According to r²SCAN+rVV10, Fe6 cluster on freestanding monolayer MoS2 with one in 16 top S atoms missing (lowest-energy 2D structure, lying flat) (remark: the flat form isn't level) has a shortest Fe-Fe bond length in the cluster of 2.25 Å, a shortest bond length to surface S of 2.23 Å, a total Bader charge of the cluster of 2.00 e, a cluster net spin magnetic moment from Hirshfeld analysis of 18.0 Bohr magnetons and a cluster adhesion energy referenced to the unrelaxed gas-phase cluster in its supported shape (positive means bound) of 7.31 eV.